First-principles data

Q: What does r²SCAN-D4//ωB97X-D3(BJ) give for gaseous Co(OMe) (name: methoxocobalt) (remark: not checked against measurements; a ground state's spin is unsure; not a one-electron transition, so may not be a spectrum's first strong band)?
A: The IE_v is 7.66 eV.

Q: What does LC-ωPBE-D3(BJ)/SMD//B3LYP-D4 with no outer waters give for the aqueous conversion of [Cu(C2H3N3)(H2O)2]⁺ (distorted T-shaped, singlet, ligand bound by 1 ring N, protonated at ring N) to [Cu(C2H3N3)(H2O)2]⁺ (T-shaped, singlet, ligand bound by 1 ring N, protonated at ring N) (ligand, in any protonation state: 1,2,4-triazole) (remark: not checked against measurements)?
A: The standard ΔG at 25 °C is 6.1 kJ mol⁻¹.

Q: What does r²SCAN give for vacant O site near the boundary between non-crystalline HfO2 and non-crystalline InGaZn4O7 (0.9 Å into the amorphous InGaZn4O7 from interface 2, total charge +2, reaction: H in the O vacancy + H on a nearby anion → the vacancy + H2) (remark: one path at one site in one model; the H2 is bound to the site; an end point may not be fully relaxed; the end is hardly a minimum; more than one step, with one saddle converged; the path dips below its start; only H's modes are counted; not checked against measurements)?
A: The forward-barrier shift from zero-point motion with hydrogen is -0.115 eV, the zero-point energy contribution to the forward reaction barrier for deuterium is -0.081 eV, the ΔE_ZPE,rev (H) is -0.005 eV, the ZPE correction to the reverse activation energy (D) is -0.003 eV, the ZPE correction to ΔE_rxn with ordinary hydrogen (protium) is -0.110 eV and the reaction ZPE change, products minus reactants, with D is -0.078 eV.

Q: What does ωB97M-V/SMD//B3LYP-D4 give for the second transition state in the aqueous oxidation of the Ge-Si bond of Ge(OH)2F-SiH3 (a cluster model of SiGe) by H2O2 (3 further explicit waters, etchant at 1 mol/L, multistep oxidation; at this point: Ge-Si breaks and H transfer)?
A: The Wiberg bond index (WBI) for the Ge-Si bond to the departing group is 0.39, the charge of the central Ge in Knizia's intrinsic atomic orbital scheme is 1.01 e and the net atomic charge of the leaving Si from IAO population analysis is 0.83 e.

Q: What does r²SCAN give for Ru migration by the vacancy mechanism in W2C in P-31m (on W's site, paired with a vacancy of W) (remark: this method missed its lab check)?
A: The diffusion activation energy at constant vacancy concentration is 2.60 eV.

Task: estimate the HISS result for interstitial H in amorphous Ga2O3 (180-atom sample no. 3, Fermi level at the conduction band minimum, against ½H2) (remark: a learned potential made the glass; not checked against measurements).
Answer: min. E_f over sites (charge state +1) 0.02 eV and most-stable-site formation energy (charge -1, only hydridic H counted at -1) -0.15 eV

Q: What does r²SCAN+rVV10 give for the reaction HBr(g) → HBr(surface, split or whole) on HBr-adsorbed bixbyite In2O3(111) (5.1 HBr/nm², initially bare) (1.78 nm² surface cell) (remark: not checked against measurements; a rebuilt layer, which a real surface needn't reach)?
A: The mean differential reaction energy over the range from zero to this coverage is -2.01 eV and the ΔE_r averaged over the coverage interval starting at 3.4 nm⁻² and ending at this coverage is -1.41 eV.

Q: What does PBEsol on r²SCAN geometries give for Pt_{i} migration in cubic zirconium mononitride in Fm-3m (remark: not checked against measurements)?
A: The barrier to long-range 3D migration is 1.74 eV, the E_sol of Pt at the highest saddle point (μ_Pt = E_bulk) is 10.27 eV, the relative energy of the true interstitial configuration, referenced to the most stable configuration with the atom on a host site is 1.24 eV and the interstitial migration energy E_m along a path that never takes a substitutional site is 0.50 eV.

Task: estimate the LDA on rescaled PBEsol geometries result for the (3 3 -2) face of tungsten disilicide (C11b structure, unreconstructed, vicinal to (110), third lowest-energy edge termination in PBEsol at midway chemical potentials, whose least coordinated atom is W with 5 neighbours, with 1 fewer Si atom per period than the crystal and its terraces would have) (remark: not checked against measurements).
Answer: surface energy σ (chemical potentials midway between the pure elements' limits) 3.1 J/m2

Q: What does optB88-vdW//rev-vdW-DF2 give for the reaction Zn(acac)* → Zn* + acac* on Ru(0001) (acac: acetylacetonate) (remark: the same calculation in rev-vdW-DF2 missed its lab check; the saddle has no imaginary mode on a rigid slab)?
A: The activation barrier relative to the adsorbed reactant is 0.03 eV.

Q: What does GGA-PBEsol give for wurtzite-type AlN containing Hf at 6.25% of cation sites and charge-balancing cation vacancies at 2.08% of cation sites ((0001) film, ε_xx = ε_yy = +1%, single SQS cell (Al44Hf3N48)) (remark: not checked against measurements)?
A: The ε_11^S (static, ⊥ c) is 8.93 and the clamped static relative permittivity along the c axis is 11.07.

Task: estimate the DD-r²SCAN result for N on Al's site in wurtzite AlN in P63mc (net spin 1 μB at charge +1 and 0 μB at charge 0) (remark: such values missed their lab check).
Answer: vertical emission energy for recombination of a conduction band electron with the defect in charge state +1 2.89 eV, E_opt (vertical), electron photoionization to the conduction band from charge 0 5.49 eV, vertical transition energy for radiative hole capture, initial charge state 0 1.16 eV and vertical photoionisation energy for hole release from charge state +1 3.76 eV

Q: What does r²SCAN + harmonic transition-state theory give for an Si2N• center near the Si3N4/Si(001) interface (3.1 Å into the amorphous Si3N4 from interface 1, total charge 0, reaction: N• + H2 → N-H + H) (remark: one path at one site in one model; the products have a lower arrangement; only H's modes are counted; no tunnelling; not checked against measurements)?
A: The factor by which the reverse reaction is faster with hydrogen than with deuterium at 125 °C is 2.9 and the factor by which the reverse reaction is faster with hydrogen than with deuterium at 400 °C is 2.1.

Task: estimate the CCSD(T)//PBE0-D3(BJ) result for the gas-phase reaction SiMe3(O2CH) → SiHMe3 + CO2 (remark: not checked against measurements).
Answer: one-step activation enthalpy at 298 K 240.7 kJ mol⁻¹

Q: What does rev-vdW-DF2 give for the surface reaction IrCl(CO)3(ads) + SiCl3(ads) → Ir(CO)3(ads) + SiCl4(ads) on Si-terminated IrSi(011) (lattice parameters b < a < c) (remark: this method puts whole depositions too far uphill)?
A: The reaction energy at infinite separation of the adsorbed species is 0.81 eV.

Q: What does r²SCAN ΔSCF on r²SCAN+rVV10 geometries give for a surface Cu atom (bonded to 9 Cu, and to Br and Sn of the adsorbate; level with the adsorbate-free surface's top heavy atom; one of 2 alike) beside reacted SnBr4 (split into Br2Sn (on Cu) and 2 × Br (on Cu)) on bare Cu(111) (coverage 1.14 per nm²) (remark: its lab check passed, but had no case like this; other products may be lower)?
A: The Cu 2p3/2 core-level binding energy (CLBE, Fermi-level reference, aligned to one measured peak) is 932.79 eV, the copper 2p3/2 core-electron binding energy shift (ΔCEBE) from the same level in the substrate is -0.01 eV, the initial-state contribution to the Cu 2p3/2 core-level shift relative to the substrate peak is -0.17 eV and the relaxation contribution to the Cu 2p3/2 chemical shift with respect to the substrate peak is 0.16 eV.